Calculated properties

Calculations on the point defect Cr_Zn in B4 zinc monoxide (charge +1, spin 3/2, about Cs symmetry, nucleus: Zn with 4 O at 1.96 to 2.04 Å, 3.28 Å from the atom with the most spin, mean of 3 alike) with DFT-HSE06 (remark: the isotropic part lacks core polarization) yield an a_iso(⁶⁷Zn) of 2.20 MHz and a ⁶⁷Zn anisotropic hyperfine constant b (A∥ = a + 2b) of 0.18 MHz.
With DFT-HSE06, we obtain for the point defect W_Ga in InGaZnO4 (indium gallium zinc oxide) [P2/m] (Ga and Zn ordered in rows, charge +1, spin 1, about Cs symmetry, nucleus: Zn with 4 O at 1.95 to 2.03 Å, 3.24 Å from the atom with the most spin, mean of 2 alike) (remark: the isotropic part lacks core polarization) an a_iso(⁶⁷Zn) of 6.79 MHz and a ⁶⁷Zn anisotropic hyperfine constant b (A∥ = a + 2b) of 0.18 MHz.
Calculations on the Zn_Si–Ni_i pair in diamond cubic elemental silicon (charge -1, spin 1/2, about Cs symmetry, nucleus: Zn with 4 Si at 2.31 to 2.52 Å and 1 Ni at 2.38 Å, part of the defect, 2.38 Å from the atom with the most spin) with r2SCAN on HSE06 geometries (remark: the isotropic part lacks core polarization) yield an a_iso(⁶⁷Zn) of -3.39 MHz and a ⁶⁷Zn anisotropic hyperfine constant b (A∥ = a + 2b) of 6.86 MHz.
With PBEsol on HSE06 geometries, we obtain for the point defect Zn_i in α-germanium (at the measured lattice, charge +1, spin 1/2, about Td symmetry, nucleus: Zn with 10 Ge at 2.56 to 2.88 Å, part of the defect and with the most spin) (remark: probably depends on the cell's size; the isotropic part lacks core polarization) an a_iso(⁶⁷Zn) of 683 MHz and a ⁶⁷Zn anisotropic hyperfine constant b (A∥ = a + 2b) of 0.00 MHz.
With PBEsol on HSE06 geometries, we obtain for the N_O–Zn_In pair in bixbyite diindium trioxide [Ia-3] (charge -1, spin 1/2, on the In site with 6 O at a mean 2.19 Å, about C1 symmetry, nucleus: Zn with 5 O at 2.01 to 2.22 Å, part of the defect, 2.63 Å from the atom with the most spin) (remark: the isotropic part lacks core polarization) an a_iso(⁶⁷Zn) of -12.2 MHz and a ⁶⁷Zn anisotropic hyperfine constant b (A∥ = a + 2b) of 2.60 MHz.
With DD-PBE0 on HSE06 geometries, we obtain for the Zn_Al–V_Al pair in alpha-aluminum(III) oxide (charge -1, spin 3/2, about C1 symmetry, nucleus: Zn with 6 O at 1.93 to 2.18 Å, part of the defect, 4.69 Å from the atom with the most spin) (remark: the ground state is unsure; the isotropic part lacks core polarization) an a_iso(⁶⁷Zn) of -9.42 MHz and a ⁶⁷Zn anisotropic hyperfine constant b (A∥ = a + 2b) of 1.64 MHz.
With PBEsol on HSE06 geometries, we obtain for the Mg_Ga–Zn_Ga pair in β-gallium sesquioxide [C2/m] (charge -1, spin 1/2, on the Ga site with 4 O at a mean 1.84 Å and the Ga site with 6 O at a mean 2.00 Å, about C1 symmetry, nucleus: Zn with 4 O at 1.89 to 1.99 Å, part of the defect, 1.99 Å from the atom with the most spin) (remark: the isotropic part lacks core polarization) an a_iso(⁶⁷Zn) of -12.9 MHz and a ⁶⁷Zn anisotropic hyperfine constant b (A∥ = a + 2b) of -2.93 MHz.
Calculations on the Nb_Sn–Zn_Sn pair in tetragonal rutile tin(IV) oxide (charge +1, spin 1, about C1 symmetry, nucleus: Zn with 4 O at 1.93 to 2.22 Å, part of the defect, 2.32 Å from the atom with the most spin) with PBEsol on HSE06 geometries (remark: not a gapped ground state in this method; the isotropic part lacks core polarization) yield an a_iso(⁶⁷Zn) of -8.16 MHz and a ⁶⁷Zn anisotropic hyperfine constant b (A∥ = a + 2b) of 0.87 MHz.